First-principles data

| Crystal | Space group | Case | Method | Remark | Result |
|---|---|---|---|---|---|
| cubic Ti4C3N | Pm-3m | - | DFT (r2SCAN) | - | density of states within about 0.2 eV of the Fermi energy 0.202 states/eV per atom |
| cubic GaHg | P213 | uniaxial strain ε = -2% along [001] | DFT (LDA) | - | density of states within about 0.2 eV of the Fermi energy 0.441 states/eV per atom |
| C15 ZrNi2 | - | - | DFT (PBE) | - | density of states within about 0.2 eV of the Fermi energy 1.026 states/eV per atom |
| hexagonal ordered Hg3P0.5As0.5 | P-6m2 | - | PBE+D3(BJ) | - | density of states within about 0.2 eV of the Fermi energy 0.471 states/eV per atom |
| tetragonal Cr3Fe3Ga2C2 | P-4m2 | - | RPBE | - | density of states within about 0.2 eV of the Fermi energy 0.769 states/eV per atom; spin polarization near E_F -32.15 %; maximum local spin moment 1.650 Bohr magnetons |
| Co4NiAl5 | P4/m | -2.4% biaxial strain in the (001) plane | DFT (PBE) | - | density of states within about 0.2 eV of the Fermi energy 0.517 states/eV per atom; spin polarization near E_F 23.09 %; maximum local spin moment 0.262 Bohr magnetons; strain energy 7.468 meV/atom; average in-plane stress (tensile positive) -4.348 GPa |
| monoclinic TaPtS4 | P2/m | - | r2SCAN+rVV10 | - | density of states within about 0.2 eV of the Fermi energy 0.544 states/eV per atom |
| tetragonal VMnAs | P4/nmm | biaxial ε_∥ = +0.75%, (100) plane | DFT (PBE) | doubtful: the cells may differ in a second way, such as a distortion that only some of them made, so their differences needn't come from the stated change | density of states within about 0.2 eV of the Fermi energy 1.085 states/eV per atom; spin polarization near E_F -2.27 %; maximum local spin moment 2.524 Bohr magnetons |